First-principles data

Q: What does r²SCAN and HSE06 give for Gd5La3O12 in I212121?
A: The highest longitudinal piezoelectric constant e is 0.02 C/m², the maximum longitudinal piezoelectric strain constant is 0.2 pC/N, the max. piezo charge constant d (shear mode) is 0.4 pC/N, the magnitude of the piezoelectric charge constant under hydrostatic pressure is 0.0 pC/N, the effective g33 along the optimum direction is 1.1 mV m/N and the largest squared thickness coupling factor is 0.0 %.